- MoPtNi [Imm2]: PET-OMat-S (machine-learned potential) lowest optical-branch frequency at the BZ center (negative for an imaginary mode) 129.9 cm^-1
- InGaAsBi [R3m]: PET-OMat-S (machine-learned potential) lowest optical-branch frequency at the BZ center (negative for an imaginary mode) 34.22 cm^-1
- Ru2ZnSi [P4/mmm]: DFT-PBEsol lowest optical-branch frequency at the BZ center (negative for an imaginary mode) 128.1 cm^-1
- Li2Ag [R3m]: MACE-MPA-0 (machine-learned potential) lowest optical-branch frequency at the BZ center (negative for an imaginary mode) 124.1 cm^-1
- Ru2GeSi [P21]: MACE-MPA-0 (machine-learned potential) lowest optical-branch frequency at the BZ center (negative for an imaginary mode) 122.1 cm^-1
- WMo2Ge4Si2 [C2/m]: SevenNet-l3i5 (machine-learned potential) lowest optical-branch frequency at the BZ center (negative for an imaginary mode) 98.44 cm^-1
- ordered CuIn0.5Al1.5 [Fmm2]: PET-OMat-S (machine-learned potential) lowest optical-branch frequency at the BZ center (negative for an imaginary mode) 94.91 cm^-1
- MgCdZn2S4 [P3m1]: PET-MAD-S 1.6 (machine-learned potential) lowest optical-branch frequency at the BZ center (negative for an imaginary mode) 40.06 cm^-1
- ordered In0.6Ga0.4P [I-4m2]: PET-OMAD-S (machine-learned potential) lowest optical-branch frequency at the BZ center (negative for an imaginary mode) 53.56 cm^-1
- Cd2HgSeTe2 [P3m1]: PET-OMat-S+D3(BJ) (machine-learned potential) lowest optical-branch frequency at the BZ center (negative for an imaginary mode) 16.33 cm^-1
- LiMgPdHg [F-43m]: PET-OMat-S (machine-learned potential) lowest optical-branch frequency at the BZ center (negative for an imaginary mode) 112.3 cm^-1
- Pb7S6Se [C2/m]: PET-OMAD-S (machine-learned potential) lowest optical-branch frequency at the BZ center (negative for an imaginary mode) 35.97 cm^-1
- NiCuAl2 [P4/mmm]: SevenNet-0 (machine-learned potential) (remark: doubtful: it relaxed to a cell whose proportions differ from the given one's by over 8%) lowest optical-branch frequency at the BZ center (negative for an imaginary mode) 70.81 cm^-1
- HfZrNbN3 [Imm2]: PET-OMat-S (machine-learned potential) lowest optical-branch frequency at the BZ center (negative for an imaginary mode) 103.4 cm^-1
- SbNbN2Cl2 [R3m]: SevenNet-0+D3(BJ) (machine-learned potential) lowest optical-branch frequency at the BZ center (negative for an imaginary mode) 81.34 cm^-1
- HfSn2S5Se [Cm]: PET-OMAD-S+D3(BJ) (machine-learned potential) lowest optical-branch frequency at the BZ center (negative for an imaginary mode) 39.95 cm^-1